According to N12, a V_{Pt}⁰ center in TaRu2Pt in P4/mmm (32-atom cell) has a density of states within about 0.4 eV of the Fermi level of 0.847 states/eV per atom.
According to DFT-LDA, Cl substituting for S in CrS2 in Pa-3 (12.5% Cl) has a density of states within about 0.4 eV of the Fermi level of 0.521 states/eV per atom, a spin polarisation near the Fermi level of -10.43 %, a net spin moment of the cell of 8.937 μB and a largest spin moment on one atom of 2.509 μB.